First-principles data

| Compound | Space group | Case | Functional | Remark | Result |
|---|---|---|---|---|---|
| Ge–O bond cleavage in Ge(OH)3-OSi(OH)3 (a cluster model of SiGe oxide) by aqueous OH⁻ | - | 3 additional explicit H₂O, etchant at 1 mol L⁻¹, associative reaction path | ωB97M-V/SMD//B3LYP-D4 | this method missed its lab check | ΔE_elec of the reactant complex vs. separated reactants -117.3 kJ mol⁻¹; TS1 electronic energy relative to infinitely separated reactants (Ge-O bond forming, H transferring) -99.7 kJ mol⁻¹; E_elec rel. to isolated reactants (INT, adduct) -126.9 kJ mol⁻¹; electronic energy of the second transition state (Ge–O bond breaking) with respect to the isolated reactants -94.6 kJ mol⁻¹; electronic energy ΔE of the product complex referenced to the free reactants -104.9 kJ mol⁻¹ |
| SiBr3N(CH3)2* on Si-terminated C54-TiSi2(111) | - | - | r2SCAN+rVV10//rev-vdW-DF2 | the same calculation in rev-vdW-DF2 missed its lab check | adsorption energy ΔE_ads (exothermic negative) -0.74 eV; formation energy relative to CH4(g), NH3(g), SiH4(g), HBr(g) and H2(g) -1.59 eV |
| amorphous ternary oxide containing gallium and zinc in a mole ratio of 5 to 1 | - | O atom (bonded to 3 Ga at 1.86 to 1.93 Å) (the 2nd highest in coupling of 3 such), melt-quench model no. 1, without defects | r2SCAN meta-GGA | such values missed their lab check; a learned potential made the glass | oxygen-17 quadrupolar coupling C_Q 6.18 MHz; asymmetry ηQ of the quadrupole coupling tensor 0.36 |
| amorphous SiO2 with 4.1 OH per nm², carrying the product of O-H* + RuCpEt(CO)2 → O-Ru(C5H5)(CO)2* + C2H6 | - | reaction Ru(C5H5)(CO)2* + H2 → RuH(CO)2* + CpH, 1.45 nm² supercell, gas pressure 10 Pa | transition-state theory on ωB97M-V//r2SCAN+rVV10 | not checked against measurements; one patch of a glass that a learned potential made; other bonds change too; the precursor's own reaction is doubtful; the slab has a lower form; with estimated vibrations | log10 of the site-normalized net reaction rate in s⁻¹ at 150 °C, with competing channels neglected -17.7; log10 of the site-normalized net reaction rate in s⁻¹ at 250 °C, with competing channels neglected -13.6; log10 of the site-normalized net reaction rate in s⁻¹ at 350 °C, with competing channels neglected -10.8; log10 of the site-normalized net reaction rate in s⁻¹ at 450 °C, with competing channels neglected -8.8 |
| Cu substituting for W in amorphous W4N | - | mean across local environments, one per site | r2SCAN meta-GGA | a learned potential made the glass | net atomic charge of Cu from Bader analysis -0.28 e; atomic volume of Cu from Bader analysis 12.6 Å^3; magnetic moment on Cu 0.0 μB; minimum interatomic distance to Cu 2.35 Å |
| interstitial O2 in an amorphous In–Ga–Zn oxide with atomic ratio In:Ga:Zn = 5:1:3 | - | at a site beside a void where it rests at charge 0 as a triplet O2 molecule, with O bonded to Zn at 2.40 Å, In at 2.62 Å, and O bonded to no metal, Fermi level at the conduction band minimum, against O2 gas | HISS | a learned potential made the glass; not checked against measurements, and a related check on crystals missed; without dispersion; one site in one model | E^f (q = 0) 1.51 eV; E^f (q = -1) 0.48 eV; E^f (q = -2) -0.47 eV |
| clean (111) surface of copper | - | reaction SiMe3(NMe2) → SiMe3* + NMe2* (SiMe3(NMe2) = (dimethylamino)trimethylsilane), 0.88 nm² supercell, gas pressure 10 Pa | transition-state theory on optB88-vdW//r2SCAN+rVV10 | r2SCAN+rVV10 missed its lab check on sticking probabilities; with estimated vibrations | log10[k(250 °C)/s⁻¹] for the adsorbed precursor state reacting -4.3 |
| interstitial H in a stack of orthorhombic Hf0.5Zr0.5O2 between TiN(111) electrodes | - | d = 1.8 Å from the electrode's outermost plane, interface 2, 6.3×10¹³ cm^-2 | GGA-PBEsol | one site in one model | electron transfer to the electrode from the defect (QTAIM/Bader), number of electrons -0.17; net atomic charge of H from Bader analysis -0.62 e |
| pristine rhodium (111) substrate | - | N atom (bonded to 2 C and Zr, and to Rh of the surface; one of 3 alike) of intact adsorbed ZrCp(NMe2)3, surface coverage 1.01 nm⁻² | PBEsol ΔSCF on r2SCAN+rVV10 geometries | not checked against measurements | N 1s BE shift (adsorbate-free surface WF added, ref. N bonded to 2 C and Zr in ZrCp(NMe2)3 gas) 1.03 eV |
| cubic C | Fd-3m, no. 227 | intrinsic SF on (111), normal strain of −3% across the plane (negative = compressive), σ⊥ held at the resulting value and its work included | LDA on r2SCAN geometries | not checked against measurements | fault energy per unit area 521 mJ/m² |
| wurtzite GaN | P63mc, no. 186 | Sc(Ga)-V(N) associate, spin state with total moment 1 μB for defect charge +2 and 0 μB for defect charge +1 | r2SCAN meta-GGA | one charge would lose its carrier to a band; such values missed their lab check | 1D effective phonon energy ħΩ, charge +2, +2/+1 CCD 19 meV; Franck–Condon relaxation energy in charge state +1 after a vertical transition from charge state +2 0.79 eV; Huang–Rhys S of the final charge state +1 after a vertical transition at the geometry of charge state +2 30; 1D effective phonon energy ħΩ, charge +1, +2/+1 CCD 23 meV; luminescence band width at 0 K for capture of an electron by the defect with charge +2 0.39 eV |
| bixbyite In2O3 | Ia-3 | Cl migration by the vacancy mechanism, path: the lowest for long-range travel, on O's site, paired with a vacancy of O, charge +3 | r2SCAN meta-GGA | a rival form or path lies close; not checked against measurements | activation energy for migration under hydrostatic strain, volume change -1.5% 2.190 eV; activation energy for migration under hydrostatic strain, volume change +1.5% 2.001 eV; activation energy for migration in the most favorable orientation, (001) biaxial strain of -2% 2.333 eV; activation energy for migration in the most favorable orientation, (001) biaxial strain of +2% 1.980 eV; minimum hopping barrier among orientations at ε = -1% under uniaxial stress σ ∥ [110] 2.091 eV; minimum hopping barrier among orientations at ε = +1% under uniaxial stress σ ∥ [110] 2.004 eV |
| missing O atom at the (100) 180° domain wall of ferroelectric orthorhombic Hf0.5Zr0.5O2 (space group Pca2₁) | - | wall: tetragonal pattern retained and polar layers in register, cation order: alternating planes along c, charge: 0, defect position: (0.25, 0.25, 0.25) in nonpolar parent cell, site: O (CN 4), wall area per defect: 51 Å², wall motion: O stays in its cation tetrahedron | r2SCAN on r2SCAN+rVV10 geometries | not checked against measurements; depends on the cell's width | barrier to domain-wall motion in the defect-free reference, same wall area 0.292 eV |
| amorphous HfO2 with 6.7 OH per nm² | - | reaction O-H* + HfCp2Me2 → O-Hf(C5H5)2Me* + CH4 (HfCp2Me2 = bis(cyclopentadienyl)dimethylhafnium) at a full inhibitor layer of trimethoxy(propyl)silane (bound by Si(nPr)(OMe)3 + H* → SiC5H13O2* + CH4O; 2.5 per nm²), 1.19 nm² cell, gas at 10 Pa | transition-state theory on rev-vdW-DF2//r2SCAN+rVV10 | not checked against measurements; from a constrained structure, not a true saddle; one patch of a glass that a learned potential made; with estimated vibrations | Arrhenius activation energy Ea with the adsorbed state as initial state, T = 250 °C 3.89 eV; log10[k(250 °C)/s⁻¹] for the adsorbed precursor state reacting -26.2; log10 of the reactive sticking probability at 250 °C -39.2 |
| bare RuAl(110) | - | surface Ru atom (bonded to 6 Al and 4 Ru, and to Cl of the adsorbate; 0.2 Å above the adsorbate-free surface's top heavy atom; one of 4 alike) beside intact adsorbed MoCl5, coverage 1.00 per nm² | PBEsol ΔSCF on r2SCAN+rVV10 geometries | its lab check passed, but had no case like this; at best metastable, as a reacted form is lower | ΔBE(Ru 3d5/2) vs. the substrate peak 0.31 eV |
| NiAs-type ScTe | P63/mmc, no. 194 | r2SCAN-optimized geometry | HSE06 + Boltzmann transport with a constant mean free path | the same calculation in r2SCAN missed its lab check; without dispersion, so weakly bound layers or chains may lie too far apart; so anisotropic that a polycrystal's value can lie far from the mean | ordinary RH (B ∥ a, B → 0, 295 K) -1.87 ×10⁻¹⁰ m³/C; RH (ordinary, B → 0, B ∥ c, T = 295 K, negative if electron-like) 10.9 ×10⁻¹⁰ m³/C; direction-averaged ordinary low-field Hall coefficient RH at 295 K (negative for electrons) 2.40 ×10⁻¹⁰ m³/C |
| amorphous InGaZnO4 (a-InGaZnO4) | - | O atom (bonded to 2 Ga and 1 Zn; 2.96 Å from the defect) at interstitial H (charge -1; as a hydroxyl; nearest metals Zn at 2.4 Å, Zn at 2.5 Å, Zn at 2.6 Å, In at 2.6 Å and Ga at 2.8 Å) | LAK on r2SCAN geometries | such values missed their lab check; a learned potential made the glass; it may ionize in a larger cell; metals trap two of the electrons, and in HSE06 such forms are almost never as stable as charge +1 | oxygen-17 quadrupolar coupling C_Q 4.65 MHz |
| dissociation of adsorbed BOH into adsorbed OH and B on Mo(321) | - | - | rev-vdW-DF2 | not checked against measurements | surface reaction energy ΔE, each adsorbate in its own cell -0.31 eV |
| substitutional O on one Te site with an adjacent Te vacancy on the opposite side of free-standing monolayer 2H-MoTe2 | - | - | HSE06 hybrid DFT | such sites, shapes and spins missed their lab check | net spin magnetic moment (q = 0) 0.0 μB; nearest-neighbor O–Mo distance in charge state 0 2.02 Å; net atomic charge of O from Bader analysis, charge state 0 -1.11 e; nearest-neighbor O–Mo distance in charge state -1 2.02 Å; net atomic charge of O from Bader analysis, charge state -1 -1.14 e |
| gas-phase formation of MoO2FI and HF from MoO2F2 and HI by protonolysis | - | - | PBE0-D3(BJ)//ωB97X-D3(BJ) | the same calculation in ωB97M-V missed its lab check on transition metals' reaction enthalpies | enthalpy change from reactants to products at 298 K -5.5 kJ mol⁻¹ |
| nitrogen incorporated in place of oxygen in an amorphous Ga-Zn-O network (Ga-to-Zn ratio of 2 to 1) | - | on a host O site, original nearest neighbours Ga (1.83 Å), Ga (1.94 Å) and Zn (2.09 Å) | DD-PBE0 | a learned potential made the glass; not checked against measurements, and a related check on crystals missed; a single hole may be bound too weakly; one site in one model; includes a lasting rearrangement of the glass | U_eff 0.44 eV |
| hydroxyl-terminated α-Al2O3(0001), 15.3 bridging OH per nm² | - | reaction O-H* + Mo(NtBu)2(NMe2)2 → O-Mo(NtBu)2(NMe2)* + HNMe2 (first ligand exchange), 1.37 nm² surface cell | transition-state theory on r2SCAN+rVV10 | this method missed its lab check on barriers | log10 of the rate constant in s⁻¹ from the adsorbed state at 100 °C 2.5; log10 of the rate constant in s⁻¹ from the adsorbed state at 200 °C 4.4; log10 of the rate constant in s⁻¹ from the adsorbed state at 300 °C 5.6; log10 of the rate constant in s⁻¹ from the adsorbed state at 400 °C 6.4 |
| monoclinic Mo2As3 | C2/m, no. 12 | relaxed using the r2SCAN functional, b the shortest axis and a the longest | r2SCAN + Boltzmann transport with a constant mean free path | not checked against measurements | transverse orbital magnetoresistance Δρ/ρ at Bλ = 100 T nm (averaged over three axes) 2.5 %; transverse orbital magnetoresistance Δρ/ρ at Bλ = 1000 T nm (averaged over three axes) 75 %; longitudinal orbital MR (three-axis average, field × mean free path = 100 T nm) 1.3 %; longitudinal orbital MR (three-axis average, field × mean free path = 1000 T nm) 27 % |
| dissociation of adsorbed CHCHCHCHCHO into adsorbed CCHCHCHCHO and H on Ni(111) | - | - | r2SCAN+rVV10//rev-vdW-DF2 | not checked against measurements | surface reaction energy ΔE, each adsorbate in its own cell 0.07 eV |